Simulation summary

| Compound | Symmetry | Theory | Calculated max. energy gap near EF [eV] | Calculated energy gap between occupied and unoccupied states [eV] |
|---|---|---|---|---|
| BaInBO₃F₂ | P6̄2c, No. 190 | HSEsol | 5.440 | 5.440 |